DFT results

Calculations on (Ca, Ta):HfO2, antipolar orthorhombic Pbca, Ca/(all cations) = 3.12%, Ta/(all cations) = 6.25% (cell and ions relaxed to zero stress, single Hf29Ta2CaO64 SQS cell) with HSE06 on r2SCAN+rVV10 geometries (remark: not checked against measurements) yield a theoretical band gap (counting any defect levels) of 5.38 eV. With HSE06 on r2SCAN+rVV10 geometries, we obtain for zinc blende GaN with Be on 12.5% of the cation sites and Sn on 12.5% of the cation sites (stress-free, one quasi-random Ga36Be6Sn6N48 cell) (remark: this method missed its lab check) a theoretical band gap (counting any defect levels) of 2.57 eV.